Calculated properties

Pt3VSe6Te2 (P-3m1, no. 164); DFT-PBEsol; electronic density of states near the Fermi level (within about 0.4 eV): 0.466 states/eV per atom; spin polarisation of the electronic states near the Fermi level: 48.05 %; largest local spin magnetic moment μ_spin: 1.543 Bohr magnetons